- RuRh2In4 in I4/mmm: DFT (r2SCAN) N_4d(E<sub>F</sub>) of Ru in states/(eV·Ru atom) 0.55, N_4d(E<sub>F</sub>) of Rh in states/(eV·Rh atom) 0.64, N_5s(E<sub>F</sub>) of In in states/(eV·In atom) 0.030, N_5p(E<sub>F</sub>) of In in states/(eV·In atom) 0.23
- ScZr2Cu in Immm: DFT (r2SCAN) N_3d(E<sub>F</sub>) of Sc in states/(eV·Sc atom) 0.76, N_4d(E<sub>F</sub>) of Zr in states/(eV·Zr atom) 1.03, N_3d(E<sub>F</sub>) of Cu in states/(eV·Cu atom) 0.16